Calculated properties

compound & case & method & remark & effective correlation energy U_eff at charge state -1 [eV] \\
\hline
Si vacancy near the SiO2/SiC (4H) interface on the polar faces, structure model 3 & SiO2 on Si-face 4H-SiC(0001), interface 1, 5.8 Å deep in the 4H-SiC, site with 4 C neighbours & DFT (r2SCAN) & one site in one model; the defect moves or rebonds away from this site; the same calculation in HSE06 missed its lab check & 0.69 \\